HSE predicts that the (100) surface plane of Rb2CuAuCl6 (I4/mmm) (slab thickness = 7.0 Å) has a computed energy band gap of 2.0 eV.
SevenNet-0 (machine-learned potential) gives Ni5Ga2Sb (I4/mmm) (remark: without LO-TO splitting) a top zone-centre optical mode of 249 1/cm.
DD-r2SCANH gives the neutral Va_Pd defect in K2PdF3Cl (Amm2) (28-atom simulation cell) (remark: doubtful) a computed width of the largest electronic gap close to E_F of 2.846 eV.
r²SCAN predicts that the (110) surface plane of Zr2MoCu (P4/mmm) (slab thickness = 9.4 Å) has an E_surf of 1.9 J/m².
r²SCAN predicts that RhNiPt3 (Cm) has an average distance between Ni and its 12 nearest neighbours of 2.715 Å and an average distance between Pt and its 12 nearest neighbours of 2.727 Å.
HSE gives the neutral N_i defect in Sc2Ti2Sn2O (I4/mmm) (35-atom simulation cell) an electronic DOS in a window of about ±0.4 eV centered on the Fermi energy of 0.575 states/eV per atom.
PET-OMat-S (machine-learned potential) gives a neutral Zr vacancy (site 3 of 3) in Zr3Ta2AlC2 (P3m1) (32-atom cell, from the pure elements) a formation energy E_f of 4.3 eV.
HSE gives NbV3O10 (Pm) a lattice constant a of 4.325 Å, a lattice parameter b of 3.616 Å, a lattice constant c of 11.77 Å and an angle β between the conventional lattice vectors a and c of 90.51 degrees.
r²SCAN gives the neutral Va_Sn defect (site 3 of 4) in Ba2Ga3Sn5 (P-4m2) (30-atom simulation cell) a mean radial displacement of the defect's first coordination shell (positive outward) of -0.102 Å and a largest displacement magnitude among host-lattice atoms of 0.148 Å.
MACE-MPA-0 (machine-learned potential) gives the (100) surface of Fe7Co (I4/mmm) (7.9 Å film) an E_surf of 2.5 J/m².
evGW0@r2SCAN predicts that ScAsS4 (I-4) has a computed energy band gap of 3.2 eV.
HSE gives the (11-20) surface plane of MgZn3S3Se (P3m1) (slab thickness = 5.8 Å) an average nearest-neighbour interatomic distance of 2.318 Å, a film thickness (nucleus to nucleus) of 4.370 Å and a separation of the closest pair of atoms of 2.250 Å.